We ran transition-state theory on rev-vdW-DF2//r2SCAN+rVV10 on the reaction Ru(dmbd)(CO)3 → RuC9H10O3(NH2)* (in which the surface's Si-N bond parts, with what it took from the surface in brackets; Ru(dmbd)(CO)3 = tricarbonyl(2,3-dimethylbutadiene)ruthenium) at a full inhibitor layer of acetylacetone (enol) (bound by Hacac + NH2* → C5H7O2* + NH3; 3.4 per nm²) on a-Si3N4 with 4.3 NH2/nm² and 4.3 NH/nm² (lateral cell area 1.16 nm², under 10 Pa of gas) (remark: not checked against measurements; from a constrained structure, not a true saddle; its edge-sharing tetrahedra may be unusually reactive; one patch of a glass that a learned potential made; other bonds change too; the final products' energy is unknown; the slab has a lower form; with estimated vibrations) and found that its log10 of the net turnover frequency in s⁻¹ at 150 °C, neglecting competing reactions is -47.5, its log10 of the net turnover frequency in s⁻¹ at 250 °C, neglecting competing reactions is -39.0 and its log10 of the net turnover frequency in s⁻¹ at 350 °C, neglecting competing reactions is -33.3.
When the reaction Pt(acac)2* + H* → Pt(acac)* + Hacac* on Si-terminated PtSi(011) (axes b < a < c) (Hacac: acetylacetone (enol), acac: acetylacetonate) is calculated with harmonic transition-state theory on optB88-vdW//rev-vdW-DF2 (remark: the same calculation in rev-vdW-DF2 missed its lab check on barriers; a much lower path may exist; DFT didn't follow the whole path), the log10 of the forward rate constant in site⁻¹ s⁻¹ at 200 °C and unit coverages is -2.1, the log10 of the forward rate constant in site⁻¹ s⁻¹ at 300 °C and unit coverages is 0.3, the log10 of the forward rate constant in site⁻¹ s⁻¹ at 400 °C and unit coverages is 1.9 and the log10 of the site-normalized backward rate constant in s⁻¹ at unit coverages, 300 °C is -19.1.
When the reaction I* + H* → HI(g) (recombinative desorption) at facing atoms of two dimer rows (Ge-I and Ge-H) on otherwise unpassivated Ge(001)-(2×1) (2.56 nm² surface cell) is calculated with rev-vdW-DF2//r2SCAN+rVV10 (remark: r2SCAN+rVV10 missed its lab check on barriers; no saddle was found), the energy barrier is 1.65 eV.
When one Na atom on free-standing monolayer h-BN with a single B vacancy, at 4% biaxial tension is calculated with HSE06+rVV10 on r2SCAN+rVV10 geometries (remark: the same calculation in r2SCAN+rVV10 missed its lab check), the binding energy at the most stable site, relative to the free atom (positive = bound) is 3.86 eV, the relative energy of the permeation transition state (reference: isolated atom) is -1.58 eV, the most favourable site energy, adatom on the perfect sheet taken as zero is -3.72 eV and the energy difference between the penetration transition state and an adatom on the pristine sheet, positive if the transition state is higher is -1.44 eV.